First-principles data

With DFT-PBEsol, we obtain for tetragonal SrZn2Ge2 (I4/mmm, no. 139) a formation enthalpy of -0.39 eV/atom.

With DFT-PBEsol, we obtain for orthorhombic IrV2NbO8 (Cmmm, no. 65) a formation enthalpy of -2.17 eV/atom.

Calculations on monoclinic WMoGe2Si2 (Cm, no. 8) with revTPSS (remark: doubtful: it includes the strain energy of another functional's geometry) yield a formation enthalpy of -0.37 eV/atom.

With DFT (LDA), we obtain for orthorhombic MgCd2ZnSe4 (Amm2, no. 38) (remark: doubtful: it includes the strain energy of another functional's geometry) a formation enthalpy of -0.72 eV/atom.

With DFT-r2SCAN, we obtain for tetragonal SbAlO3 (P4mm, no. 99) (remark: doubtful: it includes the strain energy of another functional's geometry) a formation enthalpy of -2.25 eV/atom.

Calculations on hexagonal CoAs6Te2 (P-62m, no. 189) with PET-OMat-S (machine-learned potential) yield a formation enthalpy of 0.25 eV/atom.

Calculations on hexagonal FeSbS4 (P-6m2, no. 187) with PBE+D3(BJ) yield a formation enthalpy of -0.12 eV/atom.

Calculations on hexagonal CsNaBeF4 (P63, no. 173) with MS2 (remark: doubtful: it includes the strain energy of another functional's geometry) yield a formation enthalpy of -3.03 eV/atom.

With PET-OMAD-S (machine-learned potential), we obtain for hexagonal K10N3I (P-6m2, no. 187) a formation enthalpy of 0.17 eV/atom.

With DFT-PBE, we obtain for monoclinic TiRu3O8 (P2/m, no. 10) (remark: doubtful: it includes the strain energy of another functional's geometry) a formation enthalpy of -1.49 eV/atom.

With DFT-PBEsol, we obtain for trigonal ZrNbN2 (P-3m1, no. 164) a formation enthalpy of -1.59 eV/atom.

Calculations on orthorhombic ZrGe3O8 (C222, no. 21) with rSCAN (remark: doubtful: it includes the strain energy of another functional's geometry) yield a formation enthalpy of -2.16 eV/atom.

With rSCAN, we obtain for monoclinic HfTi2VSe8 (P2, no. 3) (remark: doubtful: it includes the strain energy of another functional's geometry) a formation enthalpy of -1.02 eV/atom.

Calculations on Lu4FeGe8 (Pmm2) with DFT-PBE yield a formation enthalpy of -0.53 eV/atom.

Calculations on monoclinic Fe2Co3Ni (Cm, no. 8) with SevenNet-0 (machine-learned potential) yield a formation enthalpy of -0.01 eV/atom.

Calculations on orthorhombic IrAg3 (Pmm2, no. 25) with DFT-PBEsol yield a formation enthalpy of 0.33 eV/atom.

With DFT (LDA), we obtain for Ga3AlPBi3 (Cm) (remark: doubtful: it includes the strain energy of another functional's geometry) a formation enthalpy of 0.00 eV/atom.

Calculations on alpha-CsSnI3 with PBE+D3 yield a formation enthalpy of -1.28 eV/atom.

Experimentally, CoAs (Pnma) has a formation enthalpy of -40.6 kJ/mol (298.15 K). With AM05, we obtain for NiAs-type CoAs a formation enthalpy of -0.24 eV/atom.

Calculations on trigonal BaSrVSnO6 (P3m1, no. 156) with DFT-PBE yield a formation enthalpy of -2.25 eV/atom.

With PBE+D3(BJ), we obtain for trigonal SnSSe (P-3m1, no. 164) a formation enthalpy of -0.21 eV/atom.

With LAK, we obtain for monoclinic LiBSe2 (Cm, no. 8) (remark: doubtful: it includes the strain energy of another functional's geometry) a formation enthalpy of -0.45 eV/atom.

Calculations on orthorhombic BaSrTi2O6 (Amm2, no. 38) with PW91 (remark: doubtful: it includes the strain energy of another functional's geometry) yield a formation enthalpy of -3.32 eV/atom.

With MACE-MPA-0+D3(BJ) (machine-learned potential), we obtain for ScIn2GaO6 (R3) a formation enthalpy of -2.33 eV/atom.